DFT results

junction between Hg$_{x}$Cd$_{1-x}$S (x = 0.6875) and Hg$_{x}$Cd$_{1-x}$S (x = 0.0625) on a (001) ZnSe$_{0.5625}$Te$_{0.4375}$ substrate | HSE06 + spin-orbit coupling | electron barrier from the first layer into the second: 0.721 eV | hole barrier from the first layer into the second: 0.444 eV | calculated first layer's gap: 0.802 eV | calculated second layer's gap: 1.97 eV
junction between Ge and Al$_{x}$Ga$_{1-x}$As (x = 0.875) on a (110) GaAs substrate | HSE06 + spin-orbit coupling | hole barrier from the first layer into the second: 1.17 eV | calculated first layer's gap: 0.711 eV | calculated second layer's gap: 1.96 eV
Cmcm CaTi2O4(021) on I4/mmm Ba2SnO4(001), fit 2 | r2SCAN+rVV10 with HSE06 band edges (remark: this method failed a lab check: a barrier's change between two metals on one substrate) | electron barrier: 1.02 eV | hole barrier: 3.40 eV
P2$_{1}$3 CoSi(110)/Pnma YAlO$_{3}$(001) | r2SCAN+rVV10 (remark: this method failed a lab check: work of separation) | work of separation: 1.41 J/m²